crystal, space group, system, functional, remark, result
rhombohedral LaAlO3, R-3c, -1.6% uniaxial strain along [0001], r2SCAN, -, strain energy 3.521 meV atom⁻¹; axial stress under uniaxial loading (tensile positive) -6.515 GPa
ScAg2In, "Fm-3m, cubic", -, r2SCAN-L, -, ΔE_f -0.3 eV per atom
TiNi2P2, "I4/mmm, tetragonal", -, r2SCAN, -, calculated energy gap 0.0 eV
RbAgZnS2, "C2/c, monoclinic", -, PET-OMat-S+D3(BJ) (machine-learned potential), without LO-TO splitting, top zone-centre optical mode 332 cm^-1
Ca2SiSe5, Cm, -, SevenNet-l3i5 (machine-learned potential), -, V/N 27 Å^3/atom
HfIrAl, "F-43m, cubic", -, PBEsol, without LO-TO splitting, top zone-centre optical mode 253 cm^-1
CaV2Ga4, "I4/mmm, tetragonal", -, PBEsol+SOC, -, DOS near E_F (about ±0.2 eV) 0.710 states/eV per atom
Na2Ga2OSe3, "C2, monoclinic", -, PBEsol, -, lowest optical phonon frequency at Γ (imaginary shown as negative) 60.24 cm^-1; average high-frequency dielectric constant 5.332; n_∞ (orientational average) 2.309
Ir3CuAl4, "P4/mmm, tetragonal", fixed Co3CuAl4 cell, PBEsol, -, DOS near E_F (about ±0.2 eV) 0.191 states/eV per atom
ordered BeS0.5Se0.5, "I-42d, tetragonal", pressure: 12 GPa, PBEsol+D3(BJ)-ATM, -, average high-frequency dielectric constant 5.973; n_∞ (orientational average) 2.444; double refraction (n_e − n_o) 0.001
Y2O2Te, I4/mmm, -0.8% biaxial strain in the (110) plane, r2SCAN, -, lowest optical phonon frequency at Γ (imaginary shown as negative) 67.29 cm^-1
MgCd2AsClI2, "Pm, monoclinic", -, PBEsol+U, -, effective mass of electrons 0.20 m₀